Calculated properties

Formula & System & Functional & Mean length of the bonds between Ag and the ligand's endocyclic N [angstrom] & Mean bond length ⟨Ag–OH⟩ [angstrom] & Number of hydrogen bonds donated to outer-sphere water molecules & Number of HOH···solute hydrogen bonds from the outer waters \\
\hline
[Ag(C$_{3}$H$_{4}$N$_{2}$)(OH)](aq) & linear, singlet, ligand bound by 1 ring N, protonated at ring N; ligand, in any protonation state: pyrazole & B3LYP-D4/C-PCM with 12 explicit outer waters & 2.096 & 2.086 & 1 & 2 \\